Compound & Symmetry & Case & Method & Remark & Result \\
\hline
nickel zinc germanide (Ni$_2$Zn$_2$Ge) & P$\bar{3}$m1 & - & LDA & - & mean density of states in a window of roughly ±0.2 eV centred on E$_F$ 0.436 states/eV per atom \\
Ba2NiCu & R3m & - & PBEsol & - & elastic stiffness c13 7.08 GPa; elastic stiffness c33 25.02 GPa; elastic stiffness c44 2.76 GPa; Poisson's ratio ν$_H$ in the Hill approximation 0.327; polycrystalline P-wave velocity 2.350 km/s; speed of sound (shear waves, polycrystal) 1.192 km/s \\
La-Pd-Ga compound LaPd$_2$Ga & R$\bar{3}$m & (11$\bar{2}$0) facet, 4.4 Å thick film & r²SCAN+SOC & - & surface energy 1.1 J/m2 \\
Mg$_2$CdSe$_2$Te & Cm & thallium on the cadmium site, 1-in-6 replacement & HSE06 & doubtful: it includes the strain energy of another functional's geometry & substitution energy E$_{sub}$ 1.6 eV \\
rubidium silver fluoride (RbAgF$_2$) & R$\bar{3}$m & (10$\bar{1}$0) facet, 4.7 Å thick film & HSE03 & - & theoretical band gap 3.3 eV \\
Fe2P-type dicobalt phosphide & - & nickel on the cobalt site (4-fold site), 1-in-18 replacement & PBEsol & - & substitution energy E$_{sub}$ 0.0 eV \\
titanium tantalum nitride (Ti$_4$TaN$_4$) & I4/m & - & r²SCAN+D3(BJ)-ATM & - & mean density of states in a window of roughly ±0.4 eV centred on E$_F$ 0.395 states/eV per atom \\
titanium phosphide (Ti$_5$P$_3$) & P6$_3$/mcm & neutral titanium-on-phosphorus antisite, calculated in a cell of 32 atoms & r²SCAN+D3(BJ)-ATM & - & mean density of states in a window of roughly ±0.4 eV centred on E$_F$ 0.766 states/eV per atom \\